Calculated properties

Calculations on Zr$_{2}$AuAl$_{3}$ (R$\bar{3}$m) with DFT-LDA yield an average DOS within approximately ±0.4 eV of the Fermi level of 0.726 states/eV per atom.
Calculations on the (101) surface of Mg5Au3 (I4/mcm) (11.9 Å film) with r2SCAN+SOC (remark: doubtful: it includes the strain energy of another functional's geometry) yield a surface energy of 1.0 J m-2.
Calculations on Ca$_{2}$Pb$_{4}$TeSe$_{3}$S$_{2}$ (Pmm2) with r2SCAN meta-GGA yield an absorption edge at α = 10 μm⁻¹ of 2.005 eV, a 589 nm reflectivity of 38.00 %, a n at 589 nm of 4.128, an optical extinction coefficient at a wavelength of 589 nm of 0.580, a n at 193 nm of 1.138 and an optical extinction coefficient at a wavelength of 193 nm of 2.054.
With PET-OMAD-S (machine-learned potential), we obtain for neutral indium on the rhodium site in tetragonal InNiRh2B (P4/mmm) (30-atom cell, from the pure elements) an E$_{f}$ of 2.4 eV.
Calculations on a cadmium dopant on an aluminum site (site 1 of 2) in Ga$_{2}$AlP$_{3}$ (Pm) (1 in 4) with r2SCAN meta-GGA yield a substitutional energy of 2.2 eV.
With DFT (PBEsol), we obtain for an indium dopant on a cadmium site (site 1 of 6) in ordered CdS$_{0.5}$Se$_{0.5}$ (Pm) (1 in 12) a substitutional energy of 0.7 eV.
With HSE06 hybrid DFT, we obtain for a (010) film of Au4CuGa (about 11 Å thick ({001} on the underlying tetragonal axes), with Pt for the outermost Au) an average DOS within approximately ±0.2 eV of the Fermi level of 0.280 states/eV per atom.
Calculations on the (11$\bar{2}$0) PdNi$_{3}$GeSi surface (P3m1) (5.9 Å film) with HSE06 hybrid DFT yield an average DOS within approximately ±0.2 eV of the Fermi level of 0.463 states/eV per atom.
Calculations on Tl$_{4}$In$_{3}$GaC$_{6}$ (Pm) with DFT (PBEsol) yield a calculated bandgap energy of 0.0 eV.
With r2SCAN meta-GGA, we obtain for Ca$_{2}$ZrSnP$_{2}$N$_{2}$ (P2/m) a V/N of 18 Å3/atom.
With HSE06 hybrid DFT, we obtain for Mg2Cu3P (P63/mmc) an average DOS within approximately ±0.4 eV of the Fermi level of 0.150 states/eV per atom.
Calculations on a chlorine dopant on a selenium site (site 1 of 3) in Cd$_{2}$Hg$_{2}$SSe$_{3}$ (Pm) (1 in 12) with HSE06 hybrid DFT (remark: doubtful: it includes the strain energy of another functional's geometry) yield a substitutional energy of 0.3 eV.